DFT results

| Compound | Symmetry | Method | Result |
|---|---|---|---|
| FrSrSb (francium strontium antimonide) | P-6m2, hexagonal | r2SCAN+rVV10 | crystal density 4.58 g/cm^3; D(E_F) 0.008 per eV per atom |
| Ac4O5Te | I-4 | DFT (r2SCAN) | crystal density 8.34 g/cm^3; E_compound − E_competing phases 85 meV/atom; cohesive energy (E_coh) 6.41 eV per atom |